Crystal & Case & Method & Remark & Result \\
\hline
non-crystalline In–Ga–Zn oxide with [In]:[Ga]:[Zn] = 1:4:1 & Ga atom (bonded to 5 O; 3.85 Å from the defect) at an O vacancy (charge 0; the missing O was bonded to 1 In, 1 Ga and 2 Zn; nearest metals Zn at 1.7 Å, In at 1.7 Å, Zn at 1.8 Å, Ga at 2.4 Å and Ga at 3.6 Å) & LAK on r²SCAN geometries & such values missed their lab check; a learned potential made the glass & quadrupole interaction constant C_Q of the ⁷¹Ga nucleus 14.8 MHz \\
gallium zinc oxide (amorphous, 5 Ga per 1 Zn) & Ga atom (bonded to 4 O; 2.79 Å from the defect) at an O vacancy (charge +2; the missing O was bonded to 3 Ga; nearest metals Ga at 1.9 Å, Ga at 2.6 Å, Ga at 2.8 Å, Ga at 3.0 Å and Ga at 3.0 Å) & r²SCAN & such values missed their lab check; a learned potential made the glass; includes a lasting rearrangement of the glass & quadrupole interaction constant C_Q of the ⁷¹Ga nucleus 17.9 MHz; asymmetry parameter of the nuclear quadrupole interaction 0.70 \\
amorphous In-Ga oxide (In:Ga = 1:5) & Ga atom (bonded to 4 O; 3.70 Å from the defect) at an O vacancy (charge +2; the missing O was bonded to 1 In and 2 Ga; nearest metals Ga at 2.1 Å, In at 2.3 Å, Ga at 3.1 Å, Ga at 3.5 Å and In at 3.6 Å) & r²SCAN & such values missed their lab check; a learned potential made the glass & quadrupole interaction constant C_Q of the ⁷¹Ga nucleus 30.5 MHz; asymmetry parameter of the nuclear quadrupole interaction 0.78 \\
amorphous InGaZnO4 (cooled at 270 K/ps) & Ga atom (bonded to 4 O; 3.23 Å from the defect) at interstitial H (charge -1; as a hydroxyl; nearest metals Zn at 2.3 Å, Zn at 2.4 Å, In at 3.0 Å, Ga at 3.0 Å and In at 3.0 Å) & HSE06 on r²SCAN geometries & such values missed their lab check; a learned potential made the glass; metals trap two of the electrons, and in HSE06 such forms are almost never as stable as charge +1 & quadrupole interaction constant C_Q of the ⁷¹Ga nucleus -21.0 MHz \\
non-crystalline In–Ga–Zn oxide with [In]:[Ga]:[Zn] = 3:2:1 & Ga atom (bonded to 5 O; 3.35 Å from the defect) at an O vacancy holding two H (charge 0; as two H on metals; the missing O was bonded to 2 In, 1 Ga and 1 Zn; nearest metals Zn at 1.7 Å, Ga at 2.0 Å, In at 2.8 Å, In at 2.8 Å and In at 3.2 Å) & LAK on r²SCAN geometries & such values missed their lab check; a learned potential made the glass; includes a lasting rearrangement of the glass & quadrupole interaction constant C_Q of the ⁷¹Ga nucleus 15.7 MHz \\
non-crystalline In–Ga–Zn oxide with [In]:[Ga]:[Zn] = 1:3:2 & Ga atom (bonded to 4 O; 2.93 Å from the defect) at interstitial H (charge -1; as H on metal; nearest metals Zn at 1.8 Å, In at 2.0 Å, Zn at 2.6 Å, Ga at 2.8 Å and Ga at 2.9 Å) & r²SCAN & such values missed their lab check; a learned potential made the glass; usually not the lowest form at this charge & quadrupole interaction constant C_Q of the ⁷¹Ga nucleus 11.9 MHz; asymmetry parameter of the nuclear quadrupole interaction 0.56 \\
gallium zinc oxide (amorphous, 2 Ga per 1 Zn) & Ga atom (bonded to 4 O; 2.44 Å from the defect) at an O vacancy with one H 3.0 Å away (charge -1; as H on metal; the missing O was bonded to 2 Ga and 2 Zn; the metals nearest to the vacant site are Ga at 1.1 Å, Ga at 1.7 Å, Zn at 2.5 Å, Ga at 3.2 Å and Zn at 3.4 Å) & LAK on r²SCAN geometries & such values missed their lab check; a learned potential made the glass; metals trap two of the electrons; includes a lasting rearrangement of the glass & quadrupole interaction constant C_Q of the ⁷¹Ga nucleus 21.2 MHz \\
amorphous Ga-Zn oxide (Ga:Zn = 1:5) & Ga atom (bonded to 4 O; 3.88 Å from the defect) at interstitial H (charge -1; as a hydroxyl; nearest metals Zn at 2.3 Å, Zn at 2.5 Å, Zn at 2.8 Å, Zn at 3.0 Å and Zn at 3.4 Å) & HSE06 on r²SCAN geometries & such values missed their lab check; a learned potential made the glass; metals trap two of the electrons, and in HSE06 such forms are almost never as stable as charge +1; includes a lasting rearrangement of the glass & quadrupole interaction constant C_Q of the ⁷¹Ga nucleus -6.6 MHz \\
amorphous-phase Ga$_2$O$_3$ & Ga atom (bonded to 5 O at 1.90 to 2.10 Å), defect-free, quenched sample 7 & r²SCAN with semicore states & such values missed their lab check; a learned potential made the glass & quadrupole interaction constant C_Q of the ⁷¹Ga nucleus 20.6 MHz \\
amorphous In-Ga-Zn oxide (In:Ga:Zn = 1:2:1) & Ga atom (bonded to 5 O; 3.52 Å from the defect) at interstitial H (charge -1; as H on metal; nearest metals Zn at 1.6 Å, Zn at 1.8 Å, Zn at 2.9 Å, In at 3.3 Å and Ga at 3.5 Å) & LAK on r²SCAN geometries & such values missed their lab check; a learned potential made the glass; usually not the lowest form at this charge; includes a lasting rearrangement of the glass & quadrupole interaction constant C_Q of the ⁷¹Ga nucleus -16.2 MHz \\
non-crystalline In–Ga–Zn oxide with [In]:[Ga]:[Zn] = 2:3:1 & Ga atom (bonded to 5 O; 4.00 Å from the defect) at an O vacancy (charge 0; the missing O was bonded to 1 In, 1 Ga and 1 Zn; nearest metals In at 1.8 Å, Ga at 2.0 Å, Zn at 2.2 Å, In at 3.3 Å and In at 3.5 Å) & r²SCAN & such values missed their lab check; a learned potential made the glass; includes a lasting rearrangement of the glass; the sign means little, as η is near 1 & quadrupole interaction constant C_Q of the ⁷¹Ga nucleus -16.2 MHz; asymmetry parameter of the nuclear quadrupole interaction 1 \\
indium gallium oxide (amorphous, 1 In per 2 Ga) & Ga atom (bonded to 4 O; 3.13 Å from the defect) at an O vacancy holding one H (charge +1; as H on metal; the missing O was bonded to 3 Ga; nearest metals Ga at 1.6 Å, Ga at 2.8 Å, Ga at 2.9 Å, In at 3.1 Å and Ga at 3.5 Å) & LAK on r²SCAN geometries & such values missed their lab check; a learned potential made the glass; the sign means little, as η is near 1 & quadrupole interaction constant C_Q of the ⁷¹Ga nucleus -17.4 MHz \\
indium gallium oxide (amorphous, 2 In per 1 Ga) & Ga atom (bonded to 4 O; 3.10 Å from the defect) at interstitial H (charge -1; as H on metal; nearest metals In at 1.9 Å, In at 2.3 Å, Ga at 3.0 Å, Ga at 3.1 Å and In at 3.2 Å) & HSE06 on r²SCAN geometries & such values missed their lab check; a learned potential made the glass; usually not the lowest form at this charge & quadrupole interaction constant C_Q of the ⁷¹Ga nucleus 22.7 MHz \\
gallium zinc oxide (amorphous, 1 Ga per 2 Zn) & Ga atom (bonded to 4 O; 3.35 Å from the defect) at interstitial H (charge -1; as H on metal; nearest metals Zn at 1.7 Å, Ga at 1.7 Å, Ga at 2.7 Å, Zn at 2.8 Å and Zn at 3.1 Å) & HSE06 on r²SCAN geometries & such values missed their lab check; a learned potential made the glass; usually not the lowest form at this charge & quadrupole interaction constant C_Q of the ⁷¹Ga nucleus -16.8 MHz \\
amorphous In-Ga-Zn oxide (In:Ga:Zn = 2:1:1) & Ga atom (bonded to 4 O; 2.25 Å from the defect) at interstitial H (charge -1; as a hydroxyl; nearest metals Ga at 2.2 Å, Zn at 2.3 Å, In at 2.4 Å, In at 3.0 Å and In at 3.0 Å) & LAK on r²SCAN geometries & such values missed their lab check; a learned potential made the glass; it may ionize in a larger cell; metals trap two of the electrons, and in HSE06 such forms are almost never as stable as charge +1 & quadrupole interaction constant C_Q of the ⁷¹Ga nucleus 27.5 MHz \\
indium gallium oxide (amorphous, 1 In per 1 Ga) & Ga atom (bonded to 4 O at 1.80 to 1.92 Å), defect-free, quenched sample 6 & r²SCAN with semicore states & such values missed their lab check; a learned potential made the glass; the sign means little, as η is near 1 & quadrupole interaction constant C_Q of the ⁷¹Ga nucleus -28.2 MHz \\
non-crystalline In–Ga–Zn oxide with [In]:[Ga]:[Zn] = 4:1:1 & Ga atom (bonded to 4 O; to 5 O without the defect; 2.31 Å from the defect) at an O vacancy (charge +2; the missing O was bonded to 3 In and 1 Ga; nearest metals Ga at 2.3 Å, In at 2.6 Å, In at 2.6 Å, In at 2.6 Å and Zn at 2.7 Å) & HSE06 on r²SCAN geometries & such values missed their lab check; a learned potential made the glass & quadrupole interaction constant C_Q of the ⁷¹Ga nucleus 18.9 MHz \\
amorphous In-Ga-Zn oxide (In:Ga:Zn = 3:1:1) & Ga atom (bonded to 5 O; 3.49 Å from the defect) at an O vacancy with one H 3.6 Å away (charge -1; as H on metal; the missing O was bonded to 2 In and 1 Zn; the metals nearest to the vacant site are In at 1.6 Å, In at 2.1 Å, In at 2.2 Å, Zn at 2.6 Å and Zn at 3.1 Å) & HSE06 on r²SCAN geometries & such values missed their lab check; a learned potential made the glass; it may ionize in a larger cell; metals trap two of the electrons, and in HSE06 such forms are almost never as stable as charge +1; the sign means little, as η is near 1 & quadrupole interaction constant C_Q of the ⁷¹Ga nucleus 23.2 MHz \\
non-crystalline In–Ga–Zn oxide with [In]:[Ga]:[Zn] = 2:1:3 & Ga atom (bonded to 5 O; to 4 O without the defect; 2.38 Å from the defect) at an O vacancy (charge +2; the missing O was bonded to 1 Ga and 2 Zn; nearest metals Zn at 2.0 Å, Ga at 2.4 Å, Zn at 2.7 Å, Zn at 2.8 Å and Ga at 3.3 Å) & HSE06 on r²SCAN geometries & such values missed their lab check; a learned potential made the glass; includes a lasting rearrangement of the glass & quadrupole interaction constant C_Q of the ⁷¹Ga nucleus -29.1 MHz \\
amorphous Ga-Zn oxide (Ga:Zn = 1:1) & Ga atom (bonded to 5 O at 1.90 to 1.99 Å), defect-free, quenched sample 4 & r²SCAN with semicore states & such values missed their lab check; a learned potential made the glass & quadrupole interaction constant C_Q of the ⁷¹Ga nucleus 17.1 MHz \\